Simulation summary

We ran r²SCAN on Ag6SrBa2 [P-31m] and found that its unit cell dimension a is 8.372 Å and its unit-cell parameter c is 4.253 Å. We ran r2SCAN+rVV10 on the (100) facet of NiYP2 [I-4m2] (thickness t = 9.4 Å) and found that its calculated VBM–CBM gap is 0.00 eV. We ran r2SCAN+D3(BJ) on a free-standing 2D crystal of Mo3S2Se3Te [Cm] (1-layer slab) and found that its CBM effective mass is 0.53 m0. We ran PET-MAD-S 1.6 (machine-learned potential) on TaTi2Hf3N6 [C2/m] (remark: without LO-TO splitting) and found that its maximum zone-center phonon frequency (no LO-TO splitting) is 562 cm⁻¹. When LiK7O4 [P-43m] is calculated with PBEsol, the formation energy is -1.05 eV atom⁻¹. We ran vdW-DF3-opt1 on the (100) facet of IrZrBa [P4/nmm] (thickness t = 7.0 Å) (remark: doubtful: it includes the strain energy of another functional's geometry) and found that its surface energy γ is 1.22 J/m². We ran PBEsol on Sr substituting for Na in Na3Ca3InP4 [P63mc] (1 in 12) and found that its ΔE_sub is -0.29 eV. When a free-standing 2D crystal of TiP2S6 [R3] (1-layer slab) is calculated with HSE06+D3, the conduction band minimum below the vacuum level is 4.65 eV. When Nb-site Zr (Zr_Nb) (15-fold site) in Sn2AlNb5 [C2/c] (1-in-20 replacement) is calculated with HSE06, the ΔE_sub is -0.42 eV. When Ag-site Hg (Hg_Ag) in Ag2SiTe3 [Cm] (1-in-12 replacement) is calculated with r²SCAN, the unit cell dimension a is 7.689 Å, the unit-cell parameter b is 13.14 Å, the unit-cell parameter c is 7.328 Å, the average bond length at the dopant site (4 nearest neighbors) is 2.874 Å and the change in average atomic volume is 1.129 %. We ran PBEsol on the (110) facet of CoIr4 [I4/m] (thickness t = 4.2 Å) and found that its vacuum work function is 5.24 eV. We ran r²SCAN on a neutral O vacancy in Ag2CrO2 [P-3m1] (35-atom cell, from the pure elements) and found that its E_form is 4.30 eV.